- clean (111) surface of copper, reaction [C2H3O2]* + Ru(PhEt)(Et-chd) → [C2H3O2]Ru(PhEt)* + Et-chd (Ru(PhEt)(Et-chd) = (1-ethyl-1,4-cyclohexadiene)(ethylbenzene)ruthenium) at a full inhibitor layer of acetic acid (bound by AcOH → C2H3O2* + ½ H2; 6.7 per nm²), 1.48 nm² of surface per supercell: r²SCAN+rVV10 (remark: not checked against measurements; from a constrained structure, not a true saddle; the true top may be higher) transition-state energy referenced to the reactants at infinite separation 1.46 eV, barrier height measured from the adsorbed state 2.07 eV
- amorphous HfO2 with 6.7 OH per nm², reaction Hf(NMe2)4 → HfC8H24N4(H)* (in which the surface's O-H bond parts, with what it took from the surface in brackets; Hf(NMe2)4 = tetrakis(dimethylamido)hafnium) at a full inhibitor layer of FC6H4NH2 (bound by FC6H4NH2 + OH* → C6H5NF* + H2O; 3.3 per nm²), 1.19 nm² cell, gas at 10 Pa: transition-state theory on ωB97M-V//r²SCAN+rVV10 (remark: not checked against measurements; one patch of a glass that a learned potential made; with estimated vibrations) decadic logarithm of the rate coefficient in s⁻¹ for reaction out of the adsorbed state at 250 °C 6.1
- clean (110) surface of tungsten, H2O adsorbed on a full inhibitor layer of butanoic acid (bound by nPrCOOH → C4H7O* + O* + ½ H2; 4.0 per nm²), lateral cell area 1.48 nm², under 10 Pa of gas: transition-state theory on rev-vdW-DF2//r²SCAN+rVV10 (remark: r2SCAN+rVV10 missed its lab check on layers' densities and losses) log10 of the equilibrium site occupancy (fraction of sites) by the intact molecule at 250 °C, neglecting reactions -8.8
- clean TiN (100) facet, reaction MoCl5 → MoCl4* + Cl* at a full inhibitor layer of acetone (bound by acetone → C3H5O* + ½ H2; 3.4 per nm²), lateral cell area 1.78 nm², under 10 Pa of gas: transition-state theory on r²SCAN+rVV10 (remark: not checked against measurements; from a constrained structure, not a true saddle; with estimated vibrations) log10 k$_{r}$ (reverse reaction, k$_{r}$ in s⁻¹) at 400 °C 11.4, log10 of the reactive sticking coefficient at 400 °C 0.0
- amorphous SiO2 with 4.1 OH per nm², reaction [C7H5O2]* + Ru(EtCp)2 → EtCp* + [C7H5O2]Ru(EtCp) (Ru(EtCp)2 = bis(ethylcyclopentadienyl)ruthenium) at a full inhibitor layer of benzoic acid (bound by PhCOOH + OH* → C7H5O2* + H2O; 3.4 per nm²), 1.45 nm² cell, gas at 10 Pa: transition-state theory on rev-vdW-DF2//r²SCAN+rVV10 (remark: not checked against measurements; from a constrained structure, not a true saddle; one patch of a glass that a learned potential made; the slab has a lower form; with estimated vibrations) decadic logarithm of the rate coefficient in s⁻¹ for reaction out of the adsorbed state at 250 °C -41.5, log10 of the reactive sticking coefficient at 250 °C -54.1
- bare c-TaN(100) (distorted), inhibitor layer of ethanol (bound by EtOH → C2H5O* + ½ H2), 1.54 nm² supercell, coverage of 0.6 molecules/nm²: r²SCAN+rVV10 (remark: its electronic state is in doubt) average length of the O–Ta bonds anchoring the molecules to the surface 1.93 Å, mean q$_{B}$ of the largest adsorbed fragment of each molecule -0.62 e, Δμ$_{z}$ of the cell relative to the uninhibited surface, with z along the outward normal and positive meaning positive end outward 0.17 e Å
- bare Ru(0001), tris(acetylacetonato)rhodium adsorbed, 1.57 nm² cell: rev-vdW-DF2//r²SCAN+rVV10 (remark: this method missed its lab check on desorption; crowded by its periodic images; the adsorbed molecule has a nearly broken bond) adsorption energy of the intact molecule, negative when bound -3.51 eV